First-principles data

With DD-PBE0 on HSE06 geometries, we obtain for Ti(i) in Si-I (charge 0, spin 1, about C3v symmetry, nucleus: Si with 4 Si at 2.33 to 2.44 Å and 1 Ti at 2.43 Å, 2.43 Å from the atom with the most spin) (remark: the ground state is unsure; the isotropic part lacks core polarization) an isotropic hyperfine constant a(²⁹Si) of 20.7 MHz and a b(²⁹Si) (A∥ = a + 2b) of -0.58 MHz.

With DFT-HSE06, we obtain for the C(Si)-Sc(Si) associate in 4H-SiC (4H polytype, charge 0, spin 1/2, on the hexagonal site of Si and the quasi-cubic site of Si, about Cs symmetry, nucleus: Si with 4 C at 1.84 to 1.88 Å, 1.86 Å from the atom with the most spin, mean of 2 alike) (remark: the isotropic part lacks core polarization) an isotropic hyperfine constant a(²⁹Si) of 29.2 MHz and a b(²⁹Si) (A∥ = a + 2b) of 0.69 MHz.